DFT results

compound  space group  system  theory  remark  result
orthorhombic Cu2TiO3  Pmmn  -  r²SCAN+U+rVV10  without LO-TO splitting  highest zone-center phonon frequency 854 cm-1
K3NaGa4O8  P21/c  -  DFT (r2SCAN)  -  volume 14 Å³/atom
hexagonal ZnSnS2  P63mc  -  r²SCANh  -  volume 23 Å³/atom
ScGa2  Imma  -  DFT (r2SCAN)  -  phonon-limited resistivity at 300 K along the best direction 21.07 μΩ cm; ratio of the highest to the lowest resistivity by direction 1.45; phonon-limited resistivity at 77 K by Ziman's formula in r2SCAN 3.89 μΩ cm; rise of the phonon-limited resistivity with temperature at 300 K in r2SCAN 0.365 % per K; Drude lifetime of the electrons at 300 K in r2SCAN 9.8 fs; plasma energy in r2SCAN 4.36 eV
monoclinic CaLaNb2O3N3  Pm  -  hybrid DFT (HSE06)  -  formation energy -2.2 eV/atom
orthorhombic CsKHfO3  Pnma  -  DFT (r2SCAN)  -  formation energy -2.7 eV/atom
LiTi2N3  C2/c  -  DFT (r2SCAN)  -  calculated least direct gap 0.82 eV
rhombohedral TlY2Te4  R-3m  -  vdW-DF-cx  -  net magnetic moment 0.0 μB/atom
Cd2GaSbS2  Cmc21  -  r²SCAN+rVV10  -  formation energy -0.6 eV/atom
monoclinic Cu3HgZn2GaSiTe8  P2  -  hybrid DFT (HSE06)  -  calculated least direct gap 1.23 eV; density 6.01 g/cm³; energy above competing phases 15 meV/atom
rhombohedral Sr7Al6HfO18  R-3  carriers: electrons  hybrid DFT (HSE06)  -  electron mass in HSE06, in the lightest direction 0.41 mₑ; electron mass in HSE06, in the heaviest direction 0.43 mₑ; density-of-states mass of the electrons in HSE06 0.41 mₑ; assured density-of-states mass of the electrons in HSE06 0.41 mₑ; complexity factor of the electrons in HSE06 1; assured complexity factor of the electrons in HSE06 1
orthorhombic Be3Sn2P4Se  F222  -  DFT (r2SCAN)  -  shear modulus 54 GPa; Young's modulus 132 GPa
tetragonal Fe3Ag3Au2  P4/mmm  -  DFT (r2SCAN)  -  density 11.92 g/cm³; energy above competing phases 59 meV/atom; cohesive energy 3.67 eV/atom; states at Fermi level 0.42 per eV per atom
tetragonal Cd4BeTe5  I-4  -  phonons at Γ and the response to a field (r²SCAN+rVV10)  -  static permittivity, as AMSET was given it 10.4; polar phonon's effective energy 21 meV
tetragonal PdGe2O6  P42/mnm  temperature: 300  hybrid DFT (HSE06)  -  lattice thermal conductivity along c at 300 K by the Boltzmann equation in HSE06 54.68 W/(m K)
Cs2TiO3  Cmce  -  DFT (r2SCAN)  -  net magnetic moment 0.0 μB/atom